First-principles data

PBEsol predicts that Ga2Y6O in Fm-3m, cubic has a density of states N(E) averaged over approximately EF ± 0.2 eV of 0.790 states/eV per atom, a G_VRH of 37.28 GPa, an E_VRH of 94.56 GPa, an elastic tensor component C11 of 114.7 GPa, an elastic tensor component C12 of 44.70 GPa and an elastic tensor component C44 of 38.89 GPa.
GAM predicts that ZrFeCo4 in F-43m has a density of states N(E) averaged over approximately EF ± 0.2 eV of 1.265 states/eV per atom, a spin polarization around the Fermi energy of -63.03 % and a largest atomic spin magnetic moment of 3.054 μ_B.